First-principles data

When MgBeSn2As4 in I-4, tetragonal is calculated with HSE06 hybrid DFT, the atomic volume is 24.7 Å3/atom.

We ran HSE12+SOC on the (100) surface of BaSO4 in Pnma (4.4 Å film) and found that its ionization energy is 8.13 eV.

When a two-dimensional structure of ZrS2Br2 in P-1, triclinic (thickness of 4 layers) is calculated with rVV10, the energy of cleavage is 0.29 J/m².

When a neutral In vacancy (site 4 of 8) in In8Te3Se4S in P3m1 (48-atom cell, from the pure elements) is calculated with DFT-LDA (remark: doubtful: it includes the strain energy of another functional's geometry), the defect formation enthalpy ΔH_f is 2.88 eV.

When Eu2RuH6(110) surface in Fm-3m, cubic (5.2 Å thick film) is calculated with EV93, the calculated E_gap is 0.00 eV.

We ran HSE06 hybrid DFT on Fr2WOCl5(100) surface in I4mm, tetragonal (10.7 Å thick film) (remark: doubtful: it includes the strain energy of another functional's geometry) and found that its surface formation energy is 0.08 J/m².

We ran HSE06 hybrid DFT on WRh5(10-10) surface in P-62m, hexagonal (8.1 Å thick film) (remark: doubtful: it includes the strain energy of another functional's geometry) and found that its surface formation energy is 2.75 J/m².

When Ba2HgO2Br2(010) surface in C2/m, monoclinic (4.2 Å thick film) is calculated with HSE06 hybrid DFT, the average nearest-neighbour interatomic distance is 2.465 Å, the film thickness t from the outermost nuclear positions is 2.488 Å and the shortest interatomic distance d_min is 1.968 Å.

When Nb3B4 in Immm is calculated with BEEF-vdW, the calculated E_gap is 0.00 eV. In experiments on it, the band gap is 0 eV (metallic, no gap).

When PtCu2Al(010) surface in C2/m, monoclinic (4.2 Å thick film) is calculated with HSE06 hybrid DFT, the calculated E_gap is 0.00 eV.

When Li2CaMgBr6 in R3, rhombohedral is calculated with DFT (PBEsol), the formation enthalpy is -1.80 eV atom⁻¹.

We ran rev-vdW-DF2 on a (010) film of NbW2Mo (about 9 Å thick (on the ordered crystal's own axes), with V for the outermost Mo) and found that its electron work function is 4.92 eV.